According to DFT (r2SCAN), ordered In0.25Al0.75As0.25Sb0.75 in No. 160 has a calculated band-gap energy of 0.23 eV.
At the HISS level, BaMn2Sn2 in No. 139 (sheared by +2.25% between the [100] and [001] axes) shows a calculated band-gap energy of 0.00 eV.
According to hybrid DFT (HSE06), TaNi2Cu in No. 119 (using the ZrNi2Cu cell parameters) has a calculated band-gap energy of 0.00 eV.
Measurements on ZnS (6H, P63mc) at ambient pressure find a band gap of 3.84 eV. According to hybrid DFT (HSE06), 6H-ZnS in P63mc (at 4.5 GPa) has a calculated band-gap energy of 3.57 eV.
According to DFT (r2SCAN), Ca4AsSeSCl in No. 119 (uniaxial [100] strain of +1%, laterally clamped) has a calculated band-gap energy of 1.78 eV.
At the DD-RSH-CAM level, SrCaMgAsSb in No. 36 shows a calculated band-gap energy of 1.64 eV.
According to DFT (r2SCAN), Pb2Cd3STe4 in R3m has a calculated band-gap energy of 1.25 eV.
According to GW (G0W0 from PBE), CsYHgBr6 in No. 149 (at 1 GPa) has a calculated band-gap energy of 3.67 eV.
At the rev-vdW-DF2 level, Ti2Se in No. 194 shows a calculated band-gap energy of 0.00 eV.
At the hybrid DFT (HSE06) level, ordered SnPtS3.5Te0.5 in No. 8 (sheared by +1.8% between the [001] and [010] axes) shows a calculated band-gap energy of 1.17 eV.
According to CAM-B3LYP, ScHfTaO6 in P42nm (+4.5% uniaxial strain along [100], other dimensions held) has a calculated band-gap energy of 8.09 eV.
According to GW (G0W0 from HSE06), K2AuAs in No. 63 has a calculated band-gap energy of 1.86 eV.